Calculated properties

α-cristobalite SiO₂(101) with single silanols (one OH per surface Si) at 4.9 per nm², reaction O-Sb(OEt)2* + Sb(SiMe3)3 → O-Sb(OEt)(Sb(SiMe3)2)* + SiMe3(OEt) (ligand swap with a co-reactant; following O-H* + Sb(OEt)3 → O-Sb(OEt)2* + EtOH; the grafted Sb is bonded to one O of the surface), 1.63 nm² supercell
functional: RPBE//r2SCAN+rVV10
remark: not checked against measurements
activation barrier from the adsorbed state: 1.52 eV
TS energy vs. separated reactants: 2.19 eV
reverse barrier from the adsorbed products: 0.92 eV